First-principles data

1. carbon diselenide [Pbcn]: DD-r2SCANH theoretical direct band gap 4.259 eV
2. Ca2CdPBi [Cmc21]: evGW@r2SCAN theoretical direct band gap 1.275 eV
3. Rb₂Li₂ZrSe₄ [C222], at the lattice parameters of Rb₂Li₂ZrTe₄: HSE theoretical direct band gap 3.516 eV
4. scheelite strontium tungstate, -1.2% biaxial strain parallel to (110): WC theoretical direct band gap 4.384 eV
5. ZrPtSe₄ [P2/m]: HSE theoretical direct band gap 1.132 eV
6. mercurous iodide [I4/mmm]: GW (G0W0@HSE06) theoretical direct band gap 3.385 eV
7. C₄H₂₀B₄Cl₂N₂O₆ [P1̄], uniaxial [010] strain of +2.4%: evGW0@r2SCAN theoretical direct band gap 7.522 eV
8. stannite Cu₂CdSiTe₄ [I4̄2m], under biaxial strain of -4.5% in the (100) plane, other dimensions fixed: SOGGA11-X theoretical direct band gap 3.129 eV
9. cubic potassium niobate: r²SCAN theoretical direct band gap 2.620 eV
10. ordered PbS₀.₅Te₀.₅ [Pmc2₁]: HSE (remark: doubtful: it relaxed to a cell whose proportions differ from the given one's by over 8%) theoretical direct band gap 1.859 eV
11. Ge₆SSeTe₄ [P3̄m1]: HSE theoretical direct band gap 0.533 eV
12. C₁₁H₇AuIN [P1̄], under 8 GPa pressure: HSE06+D3(BJ) theoretical direct band gap 2.775 eV